Computed values

Within HSE, an Al substitutional on Mn in HMnOCl [Cmc2₁, No. 36] (1 out of 8) is found to have a substitutional energy of 1.12 eV.
Within r2SCAN+rVV10, a Sb substitutional on Pt (site 1 of 2) in SnPt₃Se₈ [C2/m, No. 12] (1 out of 6) (remark: doubtful: it includes the strain energy of another functional's geometry) is found to have a substitutional energy of 1.04 eV.